1. AlIn3PAs3 (space group Pm): revPBE (remark: doubtful: it includes the strain energy of another functional's geometry) In₄PAs₃–Al₄PAs₃ mixing energy (Pm endmembers as reference) 16.22 meV atom⁻¹